Crystal, Symmetry, Functional, Result
Cs2LiCl3, C2/c, r2SCAN+rVV10, average QTAIM atomic volume of Cs 38.5 Å3; average QTAIM atomic volume of Li 3.6 Å3; average QTAIM atomic volume of Cl 37.4 Å3
Ca2 Cu2 Ga1 La1 O7, "P1, triclinic", r2SCAN+U, average QTAIM atomic volume of Ca 12.0 Å3; average QTAIM atomic volume of La 17.6 Å3; average QTAIM atomic volume of Cu 9.9 Å3; average QTAIM atomic volume of Ga 9.2 Å3; average QTAIM atomic volume of O 13.6 Å3
Rh2 Sb1 Sr1, "R3̄m, rhombohedral", DFT (r2SCAN), average QTAIM atomic volume of Sr 20.1 Å3; average QTAIM atomic volume of Rh 23.2 Å3; average QTAIM atomic volume of Sb 26.1 Å3
Cs2 O3 Rh1, "Cmcm, orthorhombic", r2SCAN+rVV10, average QTAIM atomic volume of Cs 38.5 Å3; average QTAIM atomic volume of Rh 24.9 Å3; average QTAIM atomic volume of O 19.2 Å3
Ag1 Fe1 O7 V2, "P1̄, triclinic", r2SCAN+U, average QTAIM atomic volume of Ag 18.0 Å3; average QTAIM atomic volume of Fe 7.6 Å3; average QTAIM atomic volume of V 7.5 Å3; average QTAIM atomic volume of O 14.5 Å3
Au6 Sc2 Zr1, "C2/m, monoclinic", DFT (r2SCAN), average QTAIM atomic volume of Sc 10.5 Å3; average QTAIM atomic volume of Zr 13.3 Å3; average QTAIM atomic volume of Au 22.3 Å3
Co1 Cs1 F6 Rh1, "Imma, orthorhombic", r2SCAN+U, average QTAIM atomic volume of Cs 37.8 Å3; average QTAIM atomic volume of Co 9.0 Å3; average QTAIM atomic volume of Rh 12.1 Å3; average QTAIM atomic volume of F 14.0 Å3
Al2 Ca2 Cu1, "Immm, orthorhombic", DFT (r2SCAN), average QTAIM atomic volume of Ca 15.9 Å3; average QTAIM atomic volume of Cu 30.7 Å3; average QTAIM atomic volume of Al 26.2 Å3
Ag1 Cu5 Sc6, "Cmmm, orthorhombic", DFT (r2SCAN), average QTAIM atomic volume of Sc 11.7 Å3; average QTAIM atomic volume of Cu 22.7 Å3; average QTAIM atomic volume of Ag 26.0 Å3
Ce1 Co1 Ge3, "I4mm, tetragonal", DFT (r2SCAN), average QTAIM atomic volume of Ce 20.2 Å3; average QTAIM atomic volume of Co 14.1 Å3; average QTAIM atomic volume of Ge 18.7 Å3
ZrSi2-type hafnium digermanide, -, DFT (r2SCAN), average QTAIM atomic volume of Hf 14.2 Å3; average QTAIM atomic volume of Ge 19.6 Å3
ordered PdIn₀.₇₅Al₀.₂₅, "P4/mmm, tetragonal", DFT (r2SCAN), average QTAIM atomic volume of Pd 19.3 Å3; average QTAIM atomic volume of In 16.4 Å3; average QTAIM atomic volume of Al 6.8 Å3
Mn1 Ru2 V1, "Fm3̄m, cubic", DFT (r2SCAN), average QTAIM atomic volume of V 9.3 Å3; average QTAIM atomic volume of Mn 10.1 Å3; average QTAIM atomic volume of Ru 17.2 Å3
Au2 Ba3 Sb2, "C2/m, monoclinic", r2SCAN+rVV10, average QTAIM atomic volume of Ba 29.0 Å3; average QTAIM atomic volume of Au 30.9 Å3; average QTAIM atomic volume of Sb 44.3 Å3
Ba3 Bi2 Se6, "C2/m, monoclinic", r2SCAN+rVV10, average QTAIM atomic volume of Ba 27.9 Å3; average QTAIM atomic volume of Bi 25.4 Å3; average QTAIM atomic volume of Se 37.8 Å3
K4 Mg1 O12 Pu3, "Im3̄m, cubic", r2SCAN+U, average QTAIM atomic volume of K 17.6 Å3; average QTAIM atomic volume of Mg 5.5 Å3; average QTAIM atomic volume of Pu 13.5 Å3; average QTAIM atomic volume of O 14.8 Å3